Simulation summary

* Hf2TiV2S10 in P-3m1, Bi substituting for V, 1 in 6: PBEsol+DMFT (remark: doubtful: the cells may differ in a second way, such as a distortion that only some of them made, so their differences needn't come from the stated change) long-time d-shell moment in the paramagnet (maximum over sites) 1.200 μB, largest unscreened (instantaneous) d-shell local moment 2.019 μB
* Sn3S5Se in P31m, isolated sheet, number of layers: 1: HSE06+D3 effective mass of electrons 0.35 m0
* Ca4Bi4O8IBr2Cl in P1: DFT-r2SCAN effective mass of electrons 0.67 m0
* Fe2ZnAl in P4/mmm, neutral Zn vacancy, 32-atom cell: PBEsol+DMFT long-time d-shell moment in the paramagnet (maximum over sites) 1.903 μB, largest unscreened (instantaneous) d-shell local moment 2.341 μB
* TaW2SnS8 in Imm2, Li_i^0 defect, 24-atom supercell: DFT-HSE06 (remark: doubtful: the cells may differ in a second way, such as a distortion that only some of them made, so their differences needn't come from the stated change) N(E) within ~0.4 eV of EF 0.177 states/eV per atom
* chalcopyrite ZnGeP2, As_Zn defect, 1 in every 8 substituted: DFT-HSE06 calculated energy gap between occupied and unoccupied states 0.000 eV
* La2InGe in Amm2, (010) surface plane, 9.2 Å thick layer: r2SCAN+D3(BJ)-ATM workfunction 3.07 eV
* CuF3 in P6322, neutral F vacancy, 24-atom cell, Cu-rich: DFT-PBEsol formation energy -0.96 eV